[r2SCAN+rVV10] Cl8K4LiRb3 in C2/m: E(VB) − E(VB−1) = 0.00 eV
[DFT-r2SCAN] YAG (Al5O12Y3): E(VB) − E(VB−1) = 0.00 eV
[r2SCAN+rVV10] Br8PtZn2 in C2/m: E(VB) − E(VB−1) = 0.00 eV
[r2SCAN+rVV10] C12Cl10S2 in C2/c: E(VB) − E(VB−1) = 0.00 eV
[r2SCAN+rVV10] CaNa4Si2Te6 in C2: E(VB) − E(VB−1) = 0.01 eV
[DFT-r2SCAN] FrO2Tm in P63/mmc: E(VB) − E(VB−1) = 0.22 eV
[r2SCAN+rVV10] C6H11N2O4P in P-1: E(VB) − E(VB−1) = 0.10 eV
[r2SCAN+rVV10] K2Se4SrTh in P2/m: E(VB) − E(VB−1) = 0.05 eV